Formula, Symmetry, Method, Result
rhombohedral Li1 O6 Ta1 Te1, R3, DFT-r2SCAN, nearest-neighbour bond length d(Te–O) 1.90 angstrom; nearest-neighbour bond length d(Ta–O) 1.93 angstrom; nearest-neighbour bond length d(Li–O) 1.99 angstrom
triclinic C12H14Fe2N4O4S2, P-1, r²SCAN+rVV10, calculated energy band gap 2.04 eV
rhombohedral Br12 La7 Pd1, R-3, r²SCAN+rVV10, ΔH_f -1.90 eV atom⁻¹
Rb2PrHoO4, P2/m, r²SCAN shifted to the HSE06 gap, long-wavelength limit of the optical refractive index n_∞ 1.85; ε_∞ 3.41; refractive index n (λ = 589 nm) 1.88; long-wavelength birefringence 0.077; optical birefringence at 589 nm 0.083; Abbe number V_d 38
BaSrSi4, C2221, DFT-r2SCAN, ε_2 at 3 eV excluding the intraband (Drude) term 17; ε_2 at 5 eV excluding the intraband (Drude) term 9.0
Na2PaUO6, P21/c, DFT-r2SCAN, U local moment 0.90 Bohr magnetons
tetragonal Ca2 Pt2 Sr1, P4/mbm, DFT-r2SCAN, density of states at the Fermi level 0.18 per eV per atom
tetragonal Mn1 P2 Ru1 Sr1, I-4m2, DFT-r2SCAN, magnetic moment 0.00 Bohr magnetons per atom
Na2HgPb, F-43m, DFT-r2SCAN, C11 36.3 GPa; C12 25.7 GPa; C44 21.2 GPa
C13H16N2O4, P21, r²SCAN+rVV10, occupation n_2p per C atom 2.7; centroid of the occupied C 2p PDOS (E_VBM = 0) -5.52 eV; occupation n_1s per H atom 0.7; centroid of the occupied H 1s PDOS (E_VBM = 0) -5.81 eV; occupation n_2p per O atom 4.7; centroid of the occupied O 2p PDOS (E_VBM = 0) -3.72 eV
tetragonal Au3 Bi1 Mg2, P4/mmm, DFT-r2SCAN, ΔH_f -0.36 eV atom⁻¹
triclinic Cr2 Ni1 O24 P6 Ti3, P1, r²SCAN+U shifted to the HSE06 gap, long-wavelength limit of the optical refractive index n_∞ 1.85; ε_∞ 3.41; refractive index n (λ = 589 nm) 1.82; long-wavelength birefringence 0.071; optical birefringence at 589 nm 0.273; absorption threshold for vertical transitions at α = 1 μm⁻¹ 1.93 eV
orthorhombic K5 O4 Sc1, Pmmn, r²SCAN shifted to the HSE06 gap, absorption threshold for vertical transitions at α = 1 μm⁻¹ 4.53 eV; calculated E_onset − E_g 0.91 eV; absorption threshold for vertical transitions at α = 10 μm⁻¹ 4.96 eV; direct contribution to the absorption coefficient at 589 nm 0.00 per μm; ideal PCE at 0.5 μm absorber thickness (direct transitions only) 0.0 %
monoclinic Mn4 Sb3, C2/m, DFT-r2SCAN, magnetic moment 0.54 Bohr magnetons per atom
C11H10BrF3N2O3S, P-1, r²SCAN + spin-orbit coupling, valence-band spin splitting 0.00 meV; valence-band spin-splitting strength α_v 0.00 eV Å; magnitude of the conduction-band spin splitting 0.00 meV; conduction-band spin-splitting coefficient α 0.00 eV Å
tetragonal As1 O1 Ti1 Y1, P4/nmm, DFT-r2SCAN, ΔH_f -2.23 eV atom⁻¹